crystal & space group & system & theory & result \\
\hline
AlTi$_{4}$C$_{2}$Sb & P$\bar{6}$m2 & gallium-for-aluminum substitution, 1 in every 4 substituted & GGA-PBEsol & density of states within about 0.4 eV of the Fermi level 0.501 states/eV per atom \\
Sn$_{2}$CdMgO$_{6}$ & R3 & bismuth-for-tin substitution (site 1 of 2), 1 in every 8 substituted & r2SCAN meta-GGA & net spin moment of the cell 0.926 μB; largest spin moment on one atom 0.137 μB \\